According to DFT (PBEsol), D022 VNi3 (100) (space group I4/mmm) (d_slab = 8.7 Å) has a mean distance to the nearest neighbour of 2.413 Å, a distance between the film's outermost nuclei of 6.910 Å and a shortest distance between two atoms of 2.389 Å.
At the DFT (PBEsol) level, the (11-20) surface of wurtzite InSb (space group P63mc) (9.2 Å film) shows a mean distance to the nearest neighbour of 2.803 Å, a distance between the film's outermost nuclei of 7.444 Å and a shortest distance between two atoms of 2.789 Å.
According to DFT (PBEsol), FeNiB (010) (space group Ima2) (d_slab = 10.0 Å) has a mean distance to the nearest neighbour of 2.041 Å, a distance between the film's outermost nuclei of 9.015 Å and a shortest distance between two atoms of 1.911 Å.
At the DFT (PBEsol) level, B3 aluminum arsenide (110) (d_slab = 6.0 Å) shows a mean distance to the nearest neighbour of 2.449 Å, a distance between the film's outermost nuclei of 4.474 Å and a shortest distance between two atoms of 2.434 Å.
According to DFT (PBE), cesium lithium chromate (110) (space group F-43m) (d_slab = 8.7 Å) (remark: doubtful) has a mean distance to the nearest neighbour of 1.893 Å, a distance between the film's outermost nuclei of 8.308 Å and a shortest distance between two atoms of 1.623 Å.
At the DFT (PBE) level, In2GaPAs2 (11-20) (space group P3m1) (d_slab = 8.4 Å) shows a mean distance to the nearest neighbour of 2.513 Å, a distance between the film's outermost nuclei of 7.199 Å and a shortest distance between two atoms of 2.345 Å.
According to DFT (PBEsol), ordered In0.8Al0.2N (110) (space group C2/m) (d_slab = 6.1 Å) has a mean distance to the nearest neighbour of 2.066 Å, a distance between the film's outermost nuclei of 5.279 Å and a shortest distance between two atoms of 1.889 Å.
According to DFT (PBE), ordered Ga0.5Al0.5P (11-20) (space group R3m) (d_slab = 5.8 Å) has a mean distance to the nearest neighbour of 2.358 Å, a distance between the film's outermost nuclei of 4.304 Å and a shortest distance between two atoms of 2.339 Å.
At the DFT (PBEsol) level, a (001) film of WMo2Si6 (about 10 Å thick ({100} on the underlying tetragonal axes), with Nb for the outermost Mo) shows a mean distance to the nearest neighbour of 2.586 Å, a height between the outermost atoms of 8.044 Å and a distance from a replaced site to the nearest atom of the rest of the film of 2.618 Å.
At the DFT (PBEsol) level, In2BP2As (100) (space group I-4m2) (d_slab = 7.6 Å) shows a mean distance to the nearest neighbour of 2.276 Å, a distance between the film's outermost nuclei of 6.295 Å and a shortest distance between two atoms of 1.931 Å.
According to DFT (PBEsol), the (0001) surface of Ag3Cd (space group P63/mmc) (9.5 Å film) has a mean distance to the nearest neighbour of 2.881 Å, a distance between the film's outermost nuclei of 7.343 Å and a shortest distance between two atoms of 2.875 Å.
According to DFT (PBE), a (100)-oriented slab of In3PAsSb (~9 Å thick ({100} of the parent tetragonal lattice), outermost As replaced by Bi) has a mean distance to the nearest neighbour of 2.669 Å, a height between the outermost atoms of 8.159 Å and a distance from a replaced site to the nearest atom of the rest of the film of 2.875 Å.
At the DFT (PBEsol) level, hafnium germanate (100) (space group I-4m2) (d_slab = 5.7 Å) shows a mean distance to the nearest neighbour of 1.857 Å, a distance between the film's outermost nuclei of 4.641 Å and a shortest distance between two atoms of 1.742 Å.
At the DFT (PBE) level, hcp lutetium (0001) (d_slab = 21.9 Å) shows a mean distance to the nearest neighbour of 3.388 Å, a distance between the film's outermost nuclei of 19.12 Å and a shortest distance between two atoms of 3.374 Å.
At the DFT (PBEsol) level, Mn2Fe3 (010) (space group Fmmm) (d_slab = 3.9 Å) (remark: doubtful) shows a mean distance to the nearest neighbour of 2.286 Å, a distance between the film's outermost nuclei of 2.089 Å and a shortest distance between two atoms of 2.111 Å.
At the DFT (PBEsol) level, indium (001) (space group Cmce) (d_slab = 12.6 Å) shows a mean distance to the nearest neighbour of 2.892 Å, a distance between the film's outermost nuclei of 10.15 Å and a shortest distance between two atoms of 2.873 Å.